First-principles data

trigonal PdNi2 (space group P-3m1, #164) by GGA-PBE -> DOS within ~0.2 eV of EF 1.542 states/eV per atom, avg. Fermi velocity vF 2.704 10⁵ m/s, spin polarization around the Fermi energy -76.51 %, maximum site-projected spin moment 0.767 μ_B
trigonal RuCo2Si6 (space group P-3m1, #164), P = 20 GPa by GGA-PBE -> DOS within ~0.2 eV of EF 0.311 states/eV per atom
Cu2MgSnS4 (space group P-3m1), at 2 GPa by GGA-PBE -> DOS within ~0.2 eV of EF 0.562 states/eV per atom
hexagonal WTaS2Se2 (space group P-6m2, #187), [11-20]–[0001] shear strain: +1.12% by optB88-vdW -> DOS within ~0.2 eV of EF 0.437 states/eV per atom, E(ε) − E(0) 0.080 meV per atom, shear stress 0.110 GPa
trigonal Ge5Si2C (space group P3m1, #156) by LDA (remark: doubtful) -> DOS within ~0.2 eV of EF 0.067 states/eV per atom
Pb2In (space group I4/mmm), on the lattice of Hg2In by PBE+D3(BJ) -> DOS within ~0.2 eV of EF 0.473 states/eV per atom, avg. Fermi velocity vF 13.38 10⁵ m/s
rhombohedral AuAgAl (space group R3m, #160), same cell size and shape as AuAgIn by r²SCAN -> DOS within ~0.2 eV of EF 0.314 states/eV per atom
tetragonal GaSb (space group I-4m2, #119), P = 0.5 GPa by optB88-vdW -> DOS within ~0.2 eV of EF 0.421 states/eV per atom, avg. Fermi velocity vF 11.23 10⁵ m/s
cubic W2Ni (space group Fm-3m, #225) by GGA-PBE -> DOS within ~0.2 eV of EF 1.255 states/eV per atom, avg. Fermi velocity vF 3.811 10⁵ m/s
fcc Ag by optB86b-vdW -> DOS within ~0.2 eV of EF 0.267 states/eV per atom, avg. Fermi velocity vF 14.16 10⁵ m/s, Hill-averaged shear modulus GH 32.09 GPa, Young's modulus E in the Hill approximation 87.56 GPa, stiffness matrix element C11 130.0 GPa, stiffness matrix element C12 96.19 GPa [observed: shear modulus 30.3 GPa (293 K, isotropic aggregate), Young's modulus 75 GPa (annealed), C11 122.2 GPa (fcc, single crystal, 298 K), C12 89.7 GPa (fcc, single crystal, 298 K)]
tetragonal TiMoN (space group I-4m2, #119), +2% [001] uniaxial strain by WC -> DOS within ~0.2 eV of EF 0.612 states/eV per atom
rhombohedral HfNbO4 (space group R-3m, #166), +1.2% [0001] uniaxial strain by r²SCAN -> DOS within ~0.2 eV of EF 0.938 states/eV per atom, E(ε) − E(0) 0.402 meV per atom, stress along the uniaxial loading direction (positive for tension) 2.024 GPa
CaF2-type NiSi2, -0.8% [001] uniaxial strain by LDA (VWN) -> DOS within ~0.2 eV of EF 0.291 states/eV per atom, avg. Fermi velocity vF 6.635 10⁵ m/s
L12-ordered NiPd3 by LDA -> DOS within ~0.2 eV of EF 1.759 states/eV per atom, avg. Fermi velocity vF 2.682 10⁵ m/s, spin polarization around the Fermi energy -51.98 %, Hill-averaged shear modulus GH 71.60 GPa, Young's modulus E in the Hill approximation 194.7 GPa, stiffness matrix element C11 287.0 GPa
NbPI (space group P-6m2), +1.5% biaxial strain in the (0001) plane, other dimensions held by LDA -> DOS within ~0.2 eV of EF 1.107 states/eV per atom
orthorhombic NbWMo5 (space group Fmm2, #42), +0.8% [001] uniaxial strain by GGA-PBE -> DOS within ~0.2 eV of EF 0.525 states/eV per atom
C15 Au2Na, [110] axis strained by +1.5%, remaining dimensions unchanged by GGA-PBEsol -> DOS within ~0.2 eV of EF 0.231 states/eV per atom, E(ε) − E(0) 1.900 meV per atom, stress along the uniaxial loading direction (positive for tension) 2.017 GPa
cubic Mn3GaN (space group Pm-3m, #221) by LDA -> DOS within ~0.2 eV of EF 0.718 states/eV per atom, spin polarization around the Fermi energy -25.67 %, maximum site-projected spin moment 0.972 μ_B [observed: ordered moment 2.34 μB (cubic, for Mn, 4.2 K)]
hexagonal K2PbZnAs2 (space group P-6m2, #187), same cell size and shape as K2HgZnAs2 by r²SCAN (remark: doubtful) -> DOS within ~0.2 eV of EF 0.282 states/eV per atom
cubic ordered Mg0.5Zn0.5 (space group Pm-3m, #221), same cell size and shape as AgZn by LDA -> DOS within ~0.2 eV of EF 0.282 states/eV per atom, avg. Fermi velocity vF 12.63 10⁵ m/s
CuPt7 (space group Fm-3m), -1% uniaxial strain along [110] by GGA-PBE -> DOS within ~0.2 eV of EF 1.163 states/eV per atom
monoclinic TaNbSe3 (space group P2_1/m, #11), +3% [010] uniaxial strain by rSCAN -> DOS within ~0.2 eV of EF 0.382 states/eV per atom
cubic ScInSn (space group F-43m, #216) by LDA (VWN) -> DOS within ~0.2 eV of EF 1.058 states/eV per atom, avg. Fermi velocity vF 3.923 10⁵ m/s
orthorhombic ordered Nb0.5Ta0.5Si (space group Pmm2, #25), -3% [001] uniaxial strain by GGA-PBEsol -> DOS within ~0.2 eV of EF 0.390 states/eV per atom, avg. Fermi velocity vF 6.986 10⁵ m/s, E(ε) − E(0) 7.673 meV per atom, stress along the uniaxial loading direction (positive for tension) -5.104 GPa
dyscrasite (Ag3Sb) (space group Pmm2, #25), (001)-plane biaxial strain: +1.5%, cell clamped out of plane by GGA-PBEsol -> DOS within ~0.2 eV of EF 0.289 states/eV per atom, avg. Fermi velocity vF 9.468 10⁵ m/s, E(ε) − E(0) 5.206 meV per atom, average in-plane stress (tensile positive) 2.856 GPa
orthorhombic RuCoPtNi (space group Pmm2, #25) by r²SCAN -> DOS within ~0.2 eV of EF 1.040 states/eV per atom, avg. Fermi velocity vF 3.006 10⁵ m/s, spin polarization around the Fermi energy -9.05 %, maximum site-projected spin moment 1.771 μ_B
CsCl-type CoFe by LDA -> DOS within ~0.2 eV of EF 0.933 states/eV per atom, avg. Fermi velocity vF 3.114 10⁵ m/s, spin polarization around the Fermi energy -65.95 %, maximum site-projected spin moment 2.530 μ_B, total energy with respect to the P2/c structure -31.79 meV per atom [observed: ordered moment 2.9 μB (for Fe)]
tetragonal NaSmS2 (space group P4/mmm, #123), -2.4% (001) biaxial strain by GGA-PBE -> DOS within ~0.2 eV of EF 1.624 states/eV per atom, avg. Fermi velocity vF 0.807 10⁵ m/s, spin polarization around the Fermi energy 99.23 %, maximum site-projected spin moment 5.156 μ_B, E(ε) − E(0) 12.29 meV per atom, average in-plane stress (tensile positive) -3.561 GPa
HfNb2N3 (space group P-3m1), on the lattice of HfZr2N3 by r²SCAN -> DOS within ~0.2 eV of EF 0.450 states/eV per atom
Ga2S2Se (space group P-3m1) by LDA -> DOS within ~0.2 eV of EF 0.462 states/eV per atom
cubic RuCu2 (space group Fm-3m, #225) by GGA-PBE (remark: doubtful) -> DOS within ~0.2 eV of EF 0.655 states/eV per atom, avg. Fermi velocity vF 2.452 10⁵ m/s, spin polarization around the Fermi energy -40.23 %
CsCl-type AlRu by vdW-DF-cx -> DOS within ~0.2 eV of EF 0.798 states/eV per atom, avg. Fermi velocity vF 5.534 10⁵ m/s